## hydrolysis of the Si–Si bond in the SiGeSn cluster model Si(SiH3)(SnH3)(OH)-SiH3 in aqueous solution, +3 explicit H2O, pure H2O, direct, no adduct
ωB97M-V/SMD//B3LYP-D4 results
remark: this method missed its lab check; the change with temperature is unreliable
Gibbs energy barrier at 80 °C (largest rise from the reactants or any minimum reached first): 125.5 kJ/mol
log10 of the Eyring rate per bond in s⁻¹ (80 °C, in pure water): -5.7
Gibbs energy barrier at 160 °C (largest rise from the reactants or any minimum reached first): 139.6 kJ/mol
log10 of the Eyring rate per bond in s⁻¹ (160 °C, in pure water): -3.9

## V_O–N complex near the a-HfO2/a-InGaZn4O7 interface, in the amorphous InGaZn4O7, 1.8 Å away from interface 1
HSE06 results
remark: one site in one model
net spin moment (charge state -1): 0.00 μB
length of the N atom's shortest bond, to Ga (charge state -1): 1.845 Å
intrinsic atomic orbital (IAO) charge of the N atom (charge state -1): -1.29 e

## β-Si3N4 (space group P63/m), interstitial Si, charge -3, spin 1/2, about C3h symmetry, nucleus: Si with 4 N at 1.81 to 1.94 Å and 1 Si at 2.34 Å, 2.34 Å from the atom with the most spin, mean of 3 alike
HSE06 results
remark: the isotropic part lacks core polarization
isotropic ²⁹Si hyperfine coupling a: 30.9 MHz
axial ²⁹Si hyperfine coupling b (A∥ = a + 2b): 1.65 MHz

## amorphous Ga-Zn-O with Ga:Zn = 1:1, O atom (of a hydroxyl; neighbours Ga at 1.87 Å (which has 4 O), Ga at 2.06 Å (5 O); H at 0.972 Å; 0.97 Å from the defect) at interstitial H (charge +1; as a hydroxyl; nearest metals Ga at 2.4 Å, Ga at 2.4 Å, Ga at 2.9 Å, Ga at 3.1 Å and Ga at 3.7 Å)
LAK on r2SCAN geometries results
remark: such values missed their lab check; a learned potential made the glass
quadrupole coupling C_Q of ¹⁷O: 7.04 MHz
field-gradient asymmetry η: 0.79

## wurtzite AlN (space group P63mc), C on N's site next to Si on Al's site, in its lowest form at each charge
HSE06 results
remark: not checked against measurements
change in formation energy at a hydrostatic volume change of -1.5% (charge +1, Fermi level at the valence band top): 9 meV
change in formation energy at a hydrostatic volume change of +1.5% (charge +1, Fermi level at the valence band top): -9 meV
change in formation energy at -2% biaxial strain in the (001) plane (charge +1, Fermi level at the valence band top): -50 meV
change in formation energy at +2% biaxial strain in the (001) plane (charge +1, Fermi level at the valence band top): 75 meV
change in formation energy at -1% strain under uniaxial stress along [100] in the most favourable orientation (charge +1, Fermi level at the valence band top): -18 meV
change in formation energy at +1% strain under uniaxial stress along [100] in the most favourable orientation (charge +1, Fermi level at the valence band top): 12 meV

## monoclinic HfO2 (space group P21/c), S migration by the vacancy mechanism, path: the lowest for long-range travel within one plane, on O's site, paired with a vacancy of O, charge 0
HSE06 results
remark: a rival form or path lies close; not checked against measurements
lowest principal value of the saddle's elastic dipole less the ground state's orientation average (positive if it expands the crystal): 3.3 eV
middle principal value of the saddle's elastic dipole less the ground state's orientation average (positive if it expands the crystal): 4.6 eV
highest principal value of the saddle's elastic dipole less the ground state's orientation average (positive if it expands the crystal): 12.5 eV

## Si3Ge in the P-4m2 structure with 4.17% Al occupancy of the Si sublattice (1.5×10²¹ cm⁻³), ordered alloy, periodic array of neutral dopants, site beside 2 Si and 2 Ge, at the undoped r2SCAN lattice, site symmetry mm2, no spin-orbit coupling
HSE06 on r2SCAN geometries results
remark: not checked against measurements; another form is close in energy, and other methods may prefer it
energy of the conduction valley at 0.33 of the way from Γ to Z relative to the band edge (undoped host): 0.180 eV
change on doping in the energy of the conduction valley at 0.33 of the way from Γ to Z relative to the band edge: 0.008 eV

## gas-phase reaction TeBr2 + H2O → TeBr(OH) + HBr
PBE0-D3(BJ) results
remark: not checked against measurements; the saddle lies below the separated products; the barrier from the reactants' complex may be much higher
activation enthalpy at 298 K (one step, from separated reactants): 63.8 kJ/mol
activation entropy at 298 K and 1 bar (one step, from separated reactants): -146 J/(mol K)

## OH-terminated amorphous Al2O3 (7.2 OH nm⁻²), full inhibitor layer of HCOOH (bound by HCOOH + OH* → CHO2* + H2O), 4.5 molecules per nm² in a 1.11 nm² surface cell
r2SCAN+rVV10 results
remark: one patch of a glass that a learned potential made; sensitive to the site; the slab has a lower form
highest occupied level of the slab (relative to vacuum): -6.69 eV
lowest unoccupied level of the slab (relative to vacuum): -2.08 eV

## distorted form of the adsorbate-free c-TaN(100) surface, surface Ta atom (bonded to 5 N, and to C of the adsorbate; 0.7 Å below the adsorbate-free surface's top heavy atom) beside reacted hexafluorobutadiene (split into C4F2 (on N and Ta) and 4 × F (on Ta)), adsorbed at a surface density of 0.65 × 10¹⁴ per cm²
r2SCAN+rVV10 results
remark: the thin slab distorts; the surface is metastable, as it has a lower form; other products may be lower
shortest bond length Ta-N: 2.21 Å
longest bond length Ta-N: 2.28 Å
bond length Ta-C (to the adsorbate): 2.13 Å

## amorphous Ga-Zn-O with Ga:Zn = 1:2, O atom (of a hydroxyl; neighbours Ga at 1.97 Å (which has 4 O), Zn at 1.98 Å (4 O); H at 0.979 Å; 0.98 Å from the defect) at interstitial H (charge +1; as a hydroxyl; nearest metals Zn at 2.3 Å, Ga at 2.4 Å, Ga at 2.8 Å, Zn at 3.0 Å and Zn at 3.1 Å)
HSE06 on r2SCAN geometries results
remark: such values missed their lab check; a learned potential made the glass; includes a lasting rearrangement of the glass
quadrupole coupling C_Q of ¹⁷O: 6.75 MHz
field-gradient asymmetry η: 0.65

## titanium disilicide (space group Fddd), freestanding [001]-oriented nanowire, 1 nm in diameter,, a < b < c setting, 48 atoms per wire unit cell, composition Ti16Si32
PBEsol on rescaled r2SCAN geometries results
remark: partly reconstructed from the ideal cut; functionals differ widely on its moments
largest atomic magnetic moment: 0.20 μB
lowest atomic magnetic moment (negative if opposed to the largest): 0.00 μB
net sum of the atomic magnetic moments (per 48-atom cell): 1.05 μB

## wurtzite gallium mononitride (space group P63mc), Ga antisite on the N site (GaN), charge +1, spin 3/2, about C3v symmetry, nucleus: N with 4 Ga at 1.92 to 1.96 Å, 3.26 Å from the atom with the most spin, mean of 9 alike
DD-PBE0 on HSE06 geometries results
isotropic ¹⁴N hyperfine coupling a: 5.18 MHz
axial ¹⁴N hyperfine coupling b (A∥ = a + 2b): 1.30 MHz
quadrupole coupling eQVzz/h of ¹⁴N: 0.46 MHz
net spin on the atom (in its Voronoi cell): 0.074 electrons

## Ga2O3 (amorphous), Ga atom (bonded to 5 O at 1.84 to 2.06 Å), pristine, quenched model 1
LAK on r2SCAN geometries results
remark: such values missed their lab check; a learned potential made the glass
quadrupole coupling C_Q of ⁷¹Ga: 14.3 MHz

## La,Ge-codoped m-Hf0.5Zr0.5O2 (P21/c), 6.25% La and 3.12% Ge per cation site, compensating V_O on 1.56% of O sites, σ = 0, single SQS configuration, Zr15Hf14La2GeO63
LDA results
remark: not checked against measurements
shortest edge of the pseudocubic cell: 5.096 Å
middle edge of the pseudocubic cell: 5.166 Å
longest edge of the pseudocubic cell: 5.262 Å

## ruthenium monoaluminide (space group Pm-3m), freestanding 1.81 nm (111) film, 21-layer slab, Al-terminated on both sides
r²SCAN results
remark: this method missed its lab check on elements' work functions
work function: 4.51 eV